Computed values

With PBEsol, we obtain for AuTa4(001) surface (Fmmm) (11.3 Å film) an average DOS within approximately ±0.2 eV of the Fermi level of 0.849 states/eV per atom.

Calculations on ScKSe2 (R3m) with PET-MAD-S 1.6 (machine-learned potential) yield a cell volume per atom of 26 Å³ per atom.

Calculations on a neutral Pd_Mg center in Pd3Mg2As2 (C2/m) (28-atom cell) with MVS yield an average DOS within approximately ±0.4 eV of the Fermi level of 0.374 states/eV per atom.

With PET-OMat-S (machine-learned potential), we obtain for a neutral V_Zn center in Zn2CdS3 (Imm2) (30-atom cell, from the pure elements) a ΔEf of 4.2 eV.

Calculations on the (100) surface of Ti2NbAl5 (I4/mmm) (9.8 Å film) with BEEF-vdW yield an average DOS within approximately ±0.2 eV of the Fermi level of 0.663 states/eV per atom.

Calculations on a Rh_Se center (site 1 of 3) in hafnium triselenide (P2_1/m) (1 in 24) with HSE06+D3(BJ) (remark: doubtful: it includes the strain energy of another functional's geometry) yield a substitutional energy of 2.0 eV.

With r2SCAN, we obtain for a Mo_Ti center (site 1 of 5) in Ga11Ti5 (P4mm) (20% Mo) a lattice parameter a of 3.871 Å, a cell parameter along the c axis of 16.36 Å, a mean dopant–neighbour distance over the 12 closest atoms of 2.798 Å and a change in average atomic volume of -0.483 %.

With r2SCAN, we obtain for Ga6La(101) surface (P4/nbm) (9.4 Å film) a work function φ of 4.3 eV.

With HISS, we obtain for Ga4IrFeY2 (Amm2) (remark: not the ground state) a calculated band-gap energy of 0.0 eV.

With r2SCAN+SOC, we obtain for a neutral V_Pd center (next to 3 Ag, 6 Pd and 5 Sc) in AgPd4Sc3 (R-3m) (32-atom cell, from the pure elements) (remark: doubtful) a ΔEf of 1.5 eV.

Calculations on Al2Si2O7(010) surface (P2_1/c) (14.0 Å film) with LAK yield an electron affinity χ of 3.2 eV.

Calculations on a neutral H_i center in Al7InPAs7 (Cm) (32-atom cell, from the pure elements) with r2SCAN+rVV10 yield a ΔEf of 2.0 eV.

With rev-vdW-DF2, we obtain for Pb2CdO2Cl2 (C2/m) a direction-averaged hole mass mh (harmonic mean) of 1.330 m_e.

Calculations on Pb4MgS5 (Immm) with N12-SX yield a calculated maximum bandgap in the neighbourhood of the Fermi energy of 1.090 eV and a calculated ε(lowest unoccupied) − ε(highest occupied) of 1.090 eV.

Calculations on a thin (10-10)-oriented layer of Nb2YB6 (about 14 Å thick ({11-20} on the underlying hexagonal axes), with Ta for the outermost Nb) with PBEsol yield an average DOS within approximately ±0.2 eV of the Fermi level of 0.232 states/eV per atom.

With PBEsol, we obtain for a Hf_Ti center in CoMoTi2 (Fm-3m) (1 in 16) a substitutional energy of 0.4 eV.

With HSE06+D3(BJ), we obtain for a neutral V_Se center (site 3 of 6) in GaIn7Se6S2 (P1) (32-atom cell, from the pure elements) (remark: doubtful: it includes the strain energy of another functional's geometry) a ΔEf of 2.8 eV.

Calculations on InSc2Y3N6(010) surface (Cmmm) (14.2 Å film) with r2SCAN+D3(BJ)-ATM yield a specific surface energy of 1.3 J m⁻².

With optB88-vdW, we obtain for a neutral V_Zn center (site 3 of 3) in Zn4La (Cmcm) (30-atom cell) an average DOS within approximately ±0.4 eV of the Fermi level of 0.656 states/eV per atom.

Calculations on Ta substituting for Mo in Nb2Mo2O11 (R-3m) (1 in 4) with rVV10 yield a substitutional energy of 0.0 eV.

Calculations on a thin (10-10)-oriented layer of FeMn3Hf2 (about 12 Å thick (on the ordered crystal's own axes)) with BLYP yield an average DOS within approximately ±0.2 eV of the Fermi level of 1.117 states/eV per atom, a spin polarisation in the vicinity of the Fermi level of 4.89 % and a maximum local spin moment of 3.246 μB.

Calculations on SnRh6Mg5(010) surface (Cmmm) (6.6 Å film) with vdW-DF-cx yield a work function φ of 4.4 eV.

With SG4, we obtain for AlB3As4 (R3m) an average DOS within approximately ±0.2 eV of the Fermi level of 0.059 states/eV per atom.

With r2SCAN+D3(BJ), we obtain for HgAg2GeS2Se2 (C2) a calculated maximum bandgap in the neighbourhood of the Fermi energy of 0.283 eV and a calculated ε(lowest unoccupied) − ε(highest occupied) of 0.283 eV.

Calculations on the (010) surface of RhCu5 (C2/m) (5.4 Å film) with PET-OMat-S (machine-learned potential) yield a specific surface energy of 1.7 J m⁻².

With PET-MAD-S 1.6 (machine-learned potential), we obtain for a Pb_Si center (site 1 of 7) in ordered Sn0.25Ge0.3125Si0.4375 (Cm) (1 in 14) a substitutional energy of 0.7 eV.

Calculations on an In_Mg center (13-fold site) in AgRhMg6 (C2/m) (1 in 24) with LDA (remark: doubtful: it includes the strain energy of another functional's geometry) yield a substitutional energy of -0.1 eV.

With optB88-vdW, we obtain for gamma titanium aluminide an average DOS within approximately ±0.4 eV of the Fermi level of 0.869 states/eV per atom.

With vdW-DF2, we obtain for a neutral V_Cs center in IrKCs2H6 (Fm-3m) (40-atom cell, from the pure elements) a ΔEf of 3.0 eV.

With HSEsol, we obtain for HfPTe(100) surface (Immm) (10.8 Å film) an electron affinity χ of 4.4 eV.

With optB88-vdW, we obtain for CdHgSnSiP4 (Ama2) (remark: doubtful: it includes the strain energy of another functional's geometry) a formation energy of -0.1 eV per atom.

Calculations on Ga4Ag4Se7S (P1) with AK13 yield a direction-averaged hole mass mh (harmonic mean) of 0.542 m_e.